triclinic O₆Ta₂Ti in P1̄, No. 2 / r2SCAN / hull distance 26 meV atom⁻¹ / cohesive energy 7.22 eV atom⁻¹ / total DOS at the Fermi energy 0.16 per eV per atom / bare electronic specific heat coefficient γ 3.42 mJ/(mol K²) / calculated density 8.21 g/cm³ / formation enthalpy with spin-orbit coupling -3.038 eV atom⁻¹
tetragonal AuFeNi₂ in I4/mmm, No. 139, gold-197 Mössbauer spectra / r2SCAN / gold quadrupole splitting Δ -0.41 mm/s / V_zz(Au) -3.82 ×10²¹ V/m² / quadrupole asymmetry parameter for gold 0.00
tetragonal Cr₂MnZn in P4mm, No. 99 / r2SCAN + spin-orbit coupling / magnetic anisotropy constant K -0.35 MJ/m³ / magnetocrystalline anisotropy (MCA) -0.042 meV per magnetic atom
tetragonal Al₂CoNi in P4/mmm, No. 123 / r2SCAN / color parameter b* 0.00